First-principles data

Compound, Symmetry, Case, Method, Lattice thermal conductivity along the a axis within a single 100 nm grain [W/(m K)], κL along b in a single 100 nm grain [W/(m K)], Lattice thermal conductivity along the c axis within a single 100 nm grain [W/(m K)]
BaSr2Sb2, P-3m1, absolute temperature 600 K, r2SCAN+rVV10, 0.72, 0.72, 0.87
Zn2PdO4, Imma, absolute temperature 300 K, r2SCAN meta-GGA, 6.6, 10, 5.8
GaSbO4, P21/c, absolute temperature 600 K, r2SCAN meta-GGA, 6.5, 5.8, 7.3
FeIn2O4, I41/amd, at 300 K, r2SCAN+U, 5.4, 5.4, 5.2
Y2NBr2Cl, C2/m, absolute temperature 600 K, r2SCAN+rVV10, 0.60, 2.9, 0.96
PbAl2S4, Cccm, at 300 K, r2SCAN meta-GGA, 2.6, 0.49, 0.47
ZnMnO3, R-3, at 300 K, r2SCAN+U, 7.3, 7.3, 4.7
α-CaH2, -, absolute temperature 600 K, r2SCAN meta-GGA, 4.2, 4.7, 4.2
ZrSeS, P21/m, at 600 K, r2SCAN+rVV10, 3.5, 3.8, 0.71
Cu(OH)F, P21/c, absolute temperature 300 K, r2SCAN+rVV10, 4.1, 5.6, 6.6
Ba2Zr3O8, C2/m, absolute temperature 600 K, r2SCAN meta-GGA, 1.6, 2.1, 2.4
Sc2(SeO3)(SeO4)(TeO3), P21/c, absolute temperature 300 K, r2SCAN meta-GGA, 1.2, 1.1, 0.81
MgZrNi2Sb2, I-42d, absolute temperature 300 K, r2SCAN meta-GGA, 5.3, 5.3, 4.8
NiB4O7, Cmcm, at 600 K, r2SCAN+U, 9.3, 9.5, 11
beta-BiTaO4, -, absolute temperature 300 K, r2SCAN meta-GGA, 1.7, 1.6, 2.2
Ca2Ru2O7, Ima2, absolute temperature 300 K, r2SCAN meta-GGA, 2.0, 1.6, 1.8